Computed values

We ran PBE0-D3(BJ)/SMD//B3LYP-D4 on the reaction of HF with Si(OSiH₃)₂(OH)–OH (model compound for SiO₂) that cleaves the Si–O linkage in aqueous solution (extra explicit waters: 3, etchant: 1 M, mechanism: associative) (remark: this method missed its lab check) and found that its Gibbs energy of the reactant complex relative to the separated reactants (25 °C) is 12.5 kJ/mol, its Gibbs energy of the first transition state relative to the separated reactants (Si-F forms and H transfer, 25 °C) is 57.4 kJ/mol, its Gibbs energy of the first intermediate relative to the separated reactants (adduct, 25 °C) is 44.4 kJ/mol, its Gibbs energy of the second transition state relative to the separated reactants (2 H transfers, 25 °C) is 54.8 kJ/mol, its Gibbs energy of the second intermediate relative to the separated reactants (adduct, 25 °C) is 28.1 kJ/mol and its Gibbs energy of the third transition state relative to the separated reactants (Si-O breaks, 25 °C) is 41.4 kJ/mol.
When the aqueous cleavage of the Si-N bond of Si(NH2)2-NH in the ring Si(NH2)2NH(SiH2NH) (a cluster model of silicon nitride) by HF (3 further explicit waters, etchant at 1 mol/L, associative path) is calculated with LC-ωPBE-D3(BJ)/SMD//B3LYP-D4 (remark: this method missed its lab check), the Gibbs energy of the reactant complex relative to the separated reactants (25 °C) is 0.2 kJ/mol, the Gibbs energy of the first transition state relative to the separated reactants (Si-F forms, 25 °C) is 8.0 kJ/mol, the Gibbs energy of the first intermediate relative to the separated reactants (adduct, 25 °C) is -46.2 kJ/mol, the Gibbs energy of the second transition state relative to the separated reactants (H transfer, 25 °C) is -28.3 kJ/mol, the Gibbs energy of the second intermediate relative to the separated reactants (adduct, 25 °C) is -37.3 kJ/mol and the Gibbs energy of the third transition state relative to the separated reactants (Si-N breaks and H transfer, 25 °C) is -34.6 kJ/mol.
When OH⁻ attack on Si(OSiH₃)₃–H (molecular model of native silicon oxide) in water with rupture of the Si–H bond (extra explicit waters: 3, etchant: 1 M, mechanism: associative) is calculated with ωB97M-V/SMD//B3LYP-D4 (remark: this method missed its lab check), the Gibbs energy of the reactant complex relative to the separated reactants (25 °C) is 38.3 kJ/mol, the Gibbs energy of the first transition state relative to the separated reactants (Si-O forms and H transfer, 25 °C) is 41.0 kJ/mol, the Gibbs energy of the first intermediate relative to the separated reactants (adduct, 25 °C) is 1.1 kJ/mol, the Gibbs energy of the second transition state relative to the separated reactants (Si-H breaks, 25 °C) is 46.2 kJ/mol, the Gibbs energy of the second intermediate relative to the separated reactants (with the bond broken and a new group on the center, 25 °C) is 23.8 kJ/mol and the Gibbs energy of the third transition state relative to the separated reactants (2 H transfers, 25 °C) is 29.2 kJ/mol.
We ran ωB97M-V/SMD//B3LYP-D4 on Si–O bond cleavage in SiH₂(OH)–OSiH₃ (hydrogen silsesquioxane cluster model) by HF with H₃O⁺ in aqueous solution (associative reaction path, 1 M etchant as a preformed complex, 3 added explicit waters) (remark: this method missed its lab check) and found that its Gibbs energy of the reactant complex relative to the separated reactants (25 °C) is 32.5 kJ/mol, its Gibbs energy of the first transition state relative to the separated reactants (Si-F forms and 3 H transfers, 25 °C) is 58.4 kJ/mol, its Gibbs energy of the first intermediate relative to the separated reactants (adduct, 25 °C) is 16.9 kJ/mol, its Gibbs energy of the second intermediate relative to the separated reactants (adduct, 25 °C) is 46.8 kJ/mol, its Gibbs energy of the third intermediate relative to the separated reactants (adduct, 25 °C) is 25.6 kJ/mol and its Gibbs energy of the product complex relative to the separated reactants (25 °C) is 15.2 kJ/mol.
We ran ωB97M-V/SMD//B3LYP-D4 on the aqueous SiCl(OH)₂-Cl + F⁻ reaction (Si–Cl scission) (extra explicit waters: 3, etchant: 1 M, mechanism: associative) (remark: this method missed its lab check) and found that its Gibbs energy of the reactant complex relative to the separated reactants (25 °C) is 2.6 kJ/mol, its Gibbs energy of the first transition state relative to the separated reactants (Si-F forms, 25 °C) is 28.3 kJ/mol, its Gibbs energy of the intermediate relative to the separated reactants (adduct, 25 °C) is -30.5 kJ/mol, its Gibbs energy of the second transition state relative to the separated reactants (Si-Cl breaks, 25 °C) is -25.9 kJ/mol and its Gibbs energy of the product complex relative to the separated reactants (25 °C) is -73.6 kJ/mol.
We ran ωB97M-V/SMD//B3LYP-D4 on the aqueous cleavage of the Si-Si bond of SiH(SiH3)2-SiH3 (a cluster model of silicon) by HF with HCl (3 further explicit waters, etchant at 1 mol/L, its parts already together, direct path with no adduct) (remark: this method missed its lab check) and found that its Gibbs energy of the reactant complex relative to the separated reactants (25 °C) is 27.9 kJ/mol, its Gibbs energy of the transition state relative to the separated reactants (Si-F forms, Si-Si breaks and 2 H transfers, 25 °C) is 129.5 kJ/mol and its Gibbs energy of the product complex relative to the separated reactants (25 °C) is -54.8 kJ/mol.
We ran PBE0-D3(BJ)/SMD//B3LYP-D4 on the aqueous cleavage of the Si-H bond of Si(SiH3)(PH2)(OH)-H (a cluster model of silicon with phosphorus) by HF (extra explicit waters: 3, etchant: 1 M, mechanism: associative) (remark: this method missed its lab check) and found that its Gibbs energy of the reactant complex relative to the separated reactants (25 °C) is 17.9 kJ/mol, its Gibbs energy of the intermediate relative to the separated reactants (adduct, 25 °C) is 51.9 kJ/mol, its Gibbs energy of the second transition state relative to the separated reactants (Si-H breaks and H transfer, 25 °C) is 57.5 kJ/mol and its Gibbs energy of the product complex relative to the separated reactants (25 °C) is -67.6 kJ/mol.
When the aqueous cleavage of the Ti-N bond of Ti(OH)3-NHTi(OH)3 (a cluster model of the oxidised surface of a nitride of Ti) by HCl (3 further explicit waters, etchant at 1 mol/L, its parts already together, a path on which the metal first binds the new group) is calculated with LC-ωPBE-D3(BJ)/SMD//B3LYP-D4 (remark: this method missed its lab check; includes the metal's uptake of water; the metal may hold too few waters; forms with a further bridge, which can be much lower, were left out), the Gibbs energy of the reactant complex relative to the separated reactants (25 °C) is -42.1 kJ/mol, the Gibbs energy of the intermediate relative to the separated reactants (with the bond whole and a new group other than water on the metal, 25 °C) is -49.9 kJ/mol, the Gibbs energy of the second transition state relative to the separated reactants (Ti-N breaks, 25 °C) is -17.3 kJ/mol and the Gibbs energy of the product complex relative to the separated reactants (25 °C) is -95.3 kJ/mol.